Computed values

VZrO3 (space group No. 161), transition: Néel | HSE06 fit to orders | T_N^MF (HSE06, energy mapping): 170 K | paramagnetic Curie temperature θp by energy-mapping analysis with HSE06: -220 K | magnon bandwidth from HSE06 energy mapping: 30 meV | spin-wave velocity vsw from exchange constants fitted to magnetic orders in HSE06: 10.8 km/s
AlGa2Ru4Cr (space group No. 141) | DFT (r2SCAN) | D_calc: 9.66 g/cm3 | signed distance to the hull of all other phases (positive above): 0 meV atom⁻¹ | atomization energy per atom: 5.11 eV atom⁻¹ | density of states at the Fermi energy: 0.95 per eV per atom
Ga3C (space group P-1) | DFT (r2SCAN) | D_calc: 5.16 g/cm3 | signed distance to the hull of all other phases (positive above): 54 meV atom⁻¹ | atomization energy per atom: 3.98 eV atom⁻¹ | density of states at the Fermi energy: 0.21 per eV per atom
ordered Sr0.5Ca0.5AuAs (space group No. 51) | r2SCAN with spin-orbit coupling | E_inv (r2SCAN, negative for inverted bands): -0.85 eV
Ag3O (space group No. 148) | DFT (r2SCAN) | net magnetization: 0.00 Bohr magnetons per atom
AgNaF2 (space group No. 166) | DD-r2SCANH with spin-orbit coupling | theoretical Eg: 5.70 eV
diindium pentatelluride(I) | hybrid DFT (HSE06) | theoretical smallest direct band-gap energy Eg,dir: 1.64 eV
Fe3Mn2F13 (space group No. 65), (010) surface | r2SCAN+U | surface energy γ: 0.38 J/m²
Pb8Au2Pd6CoZr8 (space group No. 111), double counting: fixed, bands: r2scan, kelvin: 600 | r2SCAN+DMFT at 600 K with a fixed double counting, paramagnetic | DMFT spectral gap in the paramagnetic state: 0.0 eV | mass renormalisation factor within DMFT: 1.48 | γ per formula unit (DMFT): 27.6 mJ/(mol K²) | largest PM-state long-lived site magnetic moment along one axis calculated with DMFT: 0.73 μB | largest single-axis instantaneous local moment from dynamical mean-field theory: 1.44 μB
GaGe14As (space group No. 216), (110) surface | DFT (r2SCAN) | surface energy γ: 1.08 J/m²
NiTmP (space group No. 194) | DFT (r2SCAN) | D_calc: 8.88 g/cm3 | signed distance to the hull of all other phases (positive above): -57 meV atom⁻¹ | density of states at the Fermi energy: 0.40 per eV per atom
Fe4Mo2O9 (space group P-1) | r2SCANh (remark: the magnetic order is undecided) | highest magnetic moment on any atom: 3.84 μB | μ_0M_s: 0.07 T | ferromagnetic stabilization energy relative to the lowest competing magnetic order: -69 meV per magnetic atom